* scission of the Si–N bond in a corner Si(NH2)-NH moiety of the Si4(NH)6 cage, a molecular model of silicon nitride with H substituents at the remaining corners, by aqueous F⁻, with 3 extra explicit water molecules and 1 M etchant, via an associative route: ωB97M-V/C-PCM//B3LYP-D4 (remark: this method missed its lab check; ωB97M-V's Si-N barriers are far below those from measured etch rates) Gibbs free energy barrier at 25 °C (largest rise from the reactants or any preceding minimum) 59.3 kJ/mol, decadic logarithm of the Eyring–Polanyi rate per bond in s⁻¹ at 25 °C with etchant at 1 mol dm⁻³ 2.4